formula & case & functional & remark & result \\
\hline
As substituting for one Cu atom at a depth of 3.5 Å in Al-terminated θ-CuAl$_2$(001) & - & rev-vdW-DF2 & - & signed vertical distance of As above the clean slab's top atoms -3.25 Å; As displacement from the ideal lattice site 0.21 Å; nearest As–Cu separation 2.56 Å; nearest As–Al separation 2.68 Å; atoms-in-molecules (AIM) charge of arsenic -1.60 e; maximum host-atom displacement 0.43 Å \\
one arsenic atom incorporated on the tungsten sublattice of tetragonal WSi$_2$ at 3.1 Å below the silicon-terminated (112) face & optimized geometry has As off its nominal site & rev-vdW-DF2 & metastable, as a structure with a displaced host atom lies lower & signed vertical distance of As above the clean slab's top atoms -2.26 Å; As displacement from the ideal lattice site 0.88 Å; nearest As–Si separation 2.59 Å; nearest As–W separation 2.68 Å; atoms-in-molecules (AIM) charge of arsenic -0.37 e; maximum host-atom displacement 0.88 Å \\